DFT-PBEsol run on a-SiO₂ terminated by OH at an areal density of 4.1 nm⁻², band of the Si-O stretch of OH bonded to Si (mixed with the bend of OH bonded to Si; motion of the slab's own bonds; the higher in wavenumber of 2 such; one mode per cell) at the reacting site after the step O-H* + O-HfCl3* → (O)2HfCl2* + HCl (earlier: HfCl4 binds at O-H and loses Cl as HCl), cell area 1.5 nm² (remark: not checked against measurements; one small patch, and a learned potential made the glass; the product may have lower forms) finished: infrared band strength per cell for out-of-plane polarisation = 32 km/mol
r²SCAN on HSE06 geometries run on monoclinic HfO₂ (P2₁/c), Hᵢ–La_Hf pair, charge +1, spin 1/2, about C1 symmetry, nucleus: Hf with 7 O at 2.03 to 2.23 Å, 3.1 Å from the atom with the most spin (remark: the isotropic part lacks core polarization) finished: ¹⁷⁷Hf Fermi contact hyperfine interaction = -7.90 MHz, ¹⁷⁷Hf anisotropic hyperfine parameter b (A∥ = a + 2b) = -0.36 MHz
rev-vdW-DF2//r²SCAN+rVV10 run on H-covered Si(001)-2×1, strained by +3.0% in its plane, reaction H* + H* → H2(g) (recombinative desorption) with one atom from each of two neighbouring top atoms that aren't dimerised (SiH-H and SiH-H), 2.51 nm² surface cell (remark: not checked against measurements) finished: net reaction energy to the desorbed, separated products = 0.22 eV, ΔE_rxn (adsorbed products, before desorption) = 0.20 eV, energy needed to release the adsorbed product into the gas phase = 0.03 eV
LAK run on TiAl3-type TaNi₃ (remark: not checked against measurements) finished: a-axis ρ₀λ figure of merit in the constant-mean-free-path approximation = 13.7 ×10⁻¹⁶ Ω m², product of bulk resistivity and electron mean free path for current along c, with constant mean free path = 13.3 ×10⁻¹⁶ Ω m², ρλ averaged over directions at constant λ = 13.6 ×10⁻¹⁶ Ω m²
a collision-limit estimate on ωB97M-V//PBE0-D3(BJ) run on the gas-phase reaction Cu(acac)(NH3) → Cu(acac) + NH3, acac: acetylacetonato (remark: not checked against measurements) finished: upper bound on log10(k∞/s⁻¹) at 200 °C = 4.6, upper bound on log10(k∞/s⁻¹) at 300 °C = 6.7, upper bound on log10(k∞/s⁻¹) at 400 °C = 8.2
PBEsol on rescaled r²SCAN geometries (VASP) run on GaP (F-43m), Si_P at the (111) intrinsic stacking fault, charge state -1 (remark: not checked against measurements; uncertain by about 0.005 eV from the potential step across the fault) finished: dopant segregation energy at the site closest to the fault plane, taken from the side of the polar fault with the lower dopant energy, negative values meaning segregation is favored = 0.006 eV, dopant segregation energy at the most favorable site near the fault, taken from the side of the polar fault with the lower dopant energy, negative values meaning segregation is favored = -0.002 eV
CCSD(T)//ωB97X-D3(BJ) run on the gas-phase dissociation CHBrI → CBrI + H (remark: not checked against measurements) finished: bond dissociation energy D_0 = 3.74 eV
r²SCAN with HSE06 band edges run on C (Fd-3m), Ptᵢ defect (remark: a lower state may be missing; not converged with the cell's size; such peaks were too low in GaN) finished: photoluminescence peak energy for radiative recombination of a conduction-band electron with the defect in charge state +1 = 3.12 eV
HSE06 on r²SCAN geometries run on amorphous multicomponent oxide with In, Ga and Zn cations in a mole ratio of 1:3:2, Zn atom (neighbours O at 1.88, 1.94, 1.95 and 2.36 Å; nearest metal Ga at 2.96 Å; 4.4 Å from the defect) at an O vacancy (charge +1; the missing O was bonded to 3 Ga; nearest metals Ga at 1.9 Å, Ga at 1.9 Å, Ga at 2.1 Å, Ga at 3.5 Å and Ga at 3.6 Å) (remark: a learned potential made the glass; this form is never the stable one in HSE06) finished: s-projected atomic spin population (PAW sphere) = 0.004 electrons, p spin population ρ_p inside the atom's PAW sphere = 0.002 electrons, d-orbital spin population in the atom's PAW sphere = 0.001 electrons
r²SCAN with a full core hole run on In₂O₃ in the amorphous phase, O atom (neighbours In at 2.11 Å (which has 5 O), In at 2.15 Å (5 O), In at 2.27 Å (6 O), In at 2.36 Å (6 O)), quenched sample no. 1, free of defects, convolved with a 1 eV broadening function, energies calibrated on the observed peak of ZnO (remark: such values missed their lab check; a learned potential made the glass) finished: O K-edge onset energy (σ = 0.25 Mb) = 531.47 eV, O K-edge XAS centroid (528–548 eV) = 538.02 eV, photon energy of the 1st of 3 absorption maxima at the oxygen K edge = 533.0 eV, O K-edge photoabsorption peak location (no. 2 of 3) = 537.7 eV, energy of the 3rd of 3 peaks in the O K-edge XAS spectrum = 543.1 eV
ωB97M-V/SMD//B3LYP-D4 run on the aqueous oxidation of the Ge-Ge bond of Ge(GeH3)3-GeH3 (a cluster model of germanium) by HO2⁻, 3 further explicit waters, etchant at 1 mol/L, multistep oxidation (remark: this method missed its lab check; ωB97M-V's barriers for Ge and SiGe are far above those from measured etch rates) finished: Gibbs free energy barrier at 25 °C (largest rise from the reactants or any preceding minimum) = 112.6 kJ/mol, log₁₀(k_TST/s⁻¹) per bond (25 °C, [etchant] = 1 M) = -6.9, log10 k_Eyring (second order, per bond, k in L mol⁻¹ s⁻¹, dilute limit, 25 °C) = -6.9
PBE0-D3(BJ)//ωB97X-D3(BJ) run on production of OH⁻ plus AlCl(OH) by dissociative attachment of a free electron to vapor-phase AlCl(OH)₂ (remark: not checked against measurements) finished: 0 K thermochemical limit for the reaction = 3.64 eV
B2GP-PLYP-D3(BJ)//ωB97X-D3(BJ) run on gas-phase ion-pair formation e⁻ + SiMe(SiH3) → Si(SiH3)⁺ + CH3⁻ + e⁻ (remark: not checked against measurements) finished: 0 K thermochemical limit for the reaction = 10.62 eV
harmonic transition-state theory on r²SCAN+rVV10//rev-vdW-DF2 run on reaction CH2C* → CH2* + C* on Sc/Si-terminated ScSi(010) (axes c < a < b) (remark: the same calculation in rev-vdW-DF2 missed its lab check on barriers; the program warned about an electronic state) finished: 200 °C forward rate constant, log10(k/s⁻¹) = -5.9, 300 °C forward rate constant, log10(k/s⁻¹) = -2.5, 400 °C forward rate constant, log10(k/s⁻¹) = -0.2, log₁₀(k_−1/s⁻¹), reverse step, per site with θ = 1 for each reacting adsorbate, T = 300 °C = 5.5
r²SCAN-D4//ωB97X-D3(BJ) run on gas-phase dissociative ionization e⁻ + Zn(CH2Ph)Cl → Zn(CH2Ph)⁺ + Cl + 2 e⁻ (remark: not checked against measurements) finished: 0 K thermochemical limit for the reaction = 11.24 eV
r²SCAN+rVV10 on rev-vdW-DF2 geometries run on bare Cu(111) surface, ordered monolayer of the sulfonic acid C18H38O3S (R-SO3H → RSO3* + ½ H2, R = octadecyl) (remark: this kind of calculation missed its lab check) finished: energetically most favorable coverage on a per-molecule basis (out of 3.64, 4.55 and 5.21) = 4.55 molecules/nm²
rev-vdW-DF2 with HSE06 band edges run on anatase TiO₂ (I4₁/amd), Sn_Ti defect, chemical potentials referenced to the elemental phases (remark: not checked against measurements) finished: E_form (E_F at midgap) = 4.96 eV, stable charge state q at midgap E_F = 0.00 e
scalar-relativistic r²SCAN run on isolated neutral Be–F diatomic system, lowest electronic state found, unrestricted calculation finished: S² expectation value at an internuclear distance of 0.05 Å = 0.77, S² expectation value at an internuclear distance of 0.07 Å = 0.77, S² expectation value at an internuclear distance of 0.1 Å = 0.76, S² expectation value at an internuclear distance of 0.125 Å = 0.75, S² expectation value at an internuclear distance of 0.15 Å = 0.75, S² expectation value at an internuclear distance of 0.2 Å = 0.75
ωB97M-V/SMD//B3LYP-D4 run on fourth transition state in the aqueous cleavage of the Si-N bond of Si(NH2)(OH)2-N(SiH3)2 (a cluster model of silicon nitride) by HF2⁻, 3 further explicit waters, etchant at 1 mol/L, associative path; at this point: Si-N breaks finished: Si-N Wiberg bond order (bond to the leaving group) = 0.15, intrinsic atomic orbital (IAO) charge on the Si center = 1.91 e, IAO charge on the leaving N = -1.17 e
r²SCAN on r²SCAN+rVV10 geometries run on clean Ru(0001) surface, surface Ru atom (bonded to 9 Ru, and to Cl of the adsorbate; level with the adsorbate-free surface's top heavy atom) beside intact adsorbed SiMe3Cl, θ = 0.99 nm⁻² (remark: at best metastable, as a reacted form is lower) finished: ground-state QTAIM charge of Ru = 0.04 e, QTAIM charge of Ru in the presence of the core hole, including the hole's charge = -0.23 e
r²SCAN+rVV10 run on β-Si3N4(0001) with 6.0 F and 6.0 NH per nm², after replacing 1.3 N per nm² by 3 F each, 1.50 nm² cell (remark: a rebuilt layer, which a real surface needn't reach) finished: broken back-bond count per simulation cell = 1
r²SCAN+rVV10 run on In-substituted wurtzite GaN (25% cation-site substitution), zero stress, single Ga₃₆In₁₂N₄₈ SQS, lowest-energy unconstrained switching path found, 48 f.u. reversed finished: saddle-point volume per cation site = 25.06 Å^3, (c/a)_TS = 1.635, computed E_g (at the transition state) = 1.45 eV
rev-vdW-DF2 run on the reaction Ti(NH)Br* → TiBr* + NH* on N/Ti-terminated TiN(100) (remark: the saddle has no imaginary mode on a rigid slab) finished: transition-state Ti–N bond length for the bond being broken = 4.29 angstrom, transition-state net Bader charge of the adsorbate = -0.55 e, ΔZPE‡ (forward) = -0.01 eV
HSE06 on r²SCAN geometries run on amorphous In-Zn oxide (In:Zn = 1:1), Zn atom (bonded to 5 O; to 4 O without the defect; 3.95 Å from the defect) at interstitial H (charge -1; as a hydroxyl; nearest metals In at 2.6 Å, In at 2.6 Å, Zn at 2.7 Å, In at 2.7 Å and In at 2.9 Å) (remark: such values missed their lab check; a learned potential made the glass; it may ionize in a larger cell; metals trap two of the electrons, and in HSE06 such forms are almost never as stable as charge +1) finished: ⁶⁷Zn quadrupolar coupling constant C_Q = 11.0 MHz
HSE06 (partly with r²SCAN force constants) + T-matrix and Boltzmann transport run on zinc-blende GaAs (F-43m), Bi on Ga's site, neutral, 1e20 defects/cm³ (remark: the same calculation in r2SCAN missed its lab check; from a small supercell, whose images affect the defect strongly) finished: reduction in lattice thermal conductivity at room temperature = 57 %, added lattice thermal resistivity Δ(1/κ_L) at room temperature = 29 m K/kW
harmonic transition-state theory on optB88-vdW//rev-vdW-DF2 run on decomposition of (CH₃)₃CNH* into (CH₃)₃CN* and H* over the Mo/Si-terminated (110) facet of MoSi₂ in its tetragonal phase (remark: the same calculation in rev-vdW-DF2 missed its lab check on barriers) finished: 200 °C forward rate constant, log10(k/s⁻¹) = 7.4, 300 °C forward rate constant, log10(k/s⁻¹) = 8.5, 400 °C forward rate constant, log10(k/s⁻¹) = 9.2, log₁₀(k_−1/s⁻¹), reverse step, per site with θ = 1 for each reacting adsorbate, T = 300 °C = 0.2
DFT (LDA) run on polar orthorhombic (Pca21) Hf0.5Zr0.5O2 with Ti on 6.25% of the cation sites, (111) film at +3% biaxial strain, one quasi-random Hf15Zr15Ti2O64 cell, lowest unconstrained path found for polarization reversal in 32 formula units (remark: not checked against measurements) finished: energy barrier for polarization reversal = 8.5 meV per formula unit
r²SCAN+rVV10 run on gallium-doped ZrO₂ in the polar Pca2_1 phase, Ga on 12.5% of cation sites with compensating V_O on 3.12% of O sites, zero pressure, single Zr₂₈Ga₄O₆₂ SQS realization, uniform (no nucleation or domain walls) switching via Pbcm with through-plane O displacement past the cations (remark: the polar phase is strongly distorted; includes an atom's hop to another site) finished: saddle-point volume per cation site = 32.82 Å^3, computed E_g (at the transition state) = 3.93 eV
ωB97X-D3(BJ) run on gaseous HfF4⁻, doublet, anion of: hafnium tetrafluoride finished: distance from central Hf to ligand F = 1.982 angstrom, smallest F–Hf–F valence angle = 93 deg, θ_max(F–Hf–F) = 152 deg
r²SCAN+rVV10 run on parallel bilayer of PtS2 with its upper layer shifted 1/6 of the cell's long diagonal from AbC CaB stacking, sites lettered from the bottom, anions in capitals, AbC AbC is at 1/3 (remark: not checked against measurements) finished: interlayer sliding energy measured from the AbC AbC registry = 70.44 meV per unit cell, interlayer separation measured between the facing planes of atoms = 3.409 angstrom
PBEsol ΔSCF on HSE06 geometries run on Al2O3 on 4H-SiC(0001), mean line of the regular Al atoms inside the amorphous Al2O3 in a stack (remark: one small model of the interface) finished: Al 2p XPS peak position in binding energy (4H-SiC VBM at zero, calibrated to one measured peak) = 74.61 eV
transition-state theory with Eckart tunneling on PBE0-D3(BJ)//ωB97X-D3(BJ) run on gas-phase ligand-exchange reaction SiCl₄ + Si₂H₆ → SiHCl₃ + SiH₃SiH₂Cl (remark: not checked against measurements) finished: log10 k_HPL at 100 °C (k in cm³/molecule/s) = -37.0, log10 k_HPL at 200 °C (k in cm³/molecule/s) = -32.1, log10 k_HPL at 300 °C (k in cm³/molecule/s) = -28.9, log10 k_HPL at 400 °C (k in cm³/molecule/s) = -26.7